1. MgZnSSe (space group Cm, No. 8): hybrid DFT (HSE06) formation energy -1.2 eV per atom
2. Sr6PtBi2 (space group P-62m, No. 189): r2SCAN+SOC (remark: doubtful: it includes the strain energy of another functional's geometry) formation energy -0.8 eV per atom
3. Nb2Ru3Al (space group P4/mmm, No. 123): r2SCAN+SOC formation energy -0.5 eV per atom
4. LaAuAl6 (space group P4/mmm, No. 123): DFT-PBEsol formation energy -0.4 eV per atom
5. Ge5S2SeTe2 (space group Cm, No. 8): MS-PBEl (remark: doubtful: it includes the strain energy of another functional's geometry) formation energy -0.1 eV per atom
6. TaMoS4 (space group Pmma): optPBE-vdW formation energy -1.1 eV per atom
7. Co4NiCu (space group P3m1): hybrid DFT (HSE06) formation energy 0.0 eV per atom
8. Rb2NbO3F (space group I4mm, No. 107): DFT (r2SCAN) formation energy -2.8 eV per atom
9. CuSiF6 (space group P-1): DFT (r2SCAN) formation energy -2.8 eV per atom
10. Ag2GeS3 (space group Cmc2_1, No. 36): PET-OMAD-S (machine-learned potential) formation energy -0.2 eV per atom; vs experiment: formation enthalpy -198 kJ/mol, or -0.342 eV/atom (298 K, EMF)
11. KScSe2 (space group R3m, No. 160): optB88-vdW (remark: doubtful: it includes the strain energy of another functional's geometry) formation energy -1.7 eV per atom
12. Zn4Cd2SnO8 (space group I4/mmm, No. 139): AM05 formation energy -1.3 eV per atom
13. Nb2CuCS2 (space group P3m1, No. 156): vdW-DF3-opt1 (remark: doubtful: it includes the strain energy of another functional's geometry) formation energy -0.9 eV per atom
14. Rh3Si (space group I4/mcm, No. 140): DFT-PBEsol formation energy -0.5 eV per atom
15. TiRh (space group Cmcm): DFT (r2SCAN) formation energy -0.8 eV per atom; vs experiment: TiRh (phase not stated): formation enthalpy -143 kJ/mol (calorimetry at 1400 K, high-temperature mixing calorimetry)
16. CoNi2Te2 (space group Ibam, No. 72): MACE-MPA-0 (machine-learned potential) formation energy -0.1 eV per atom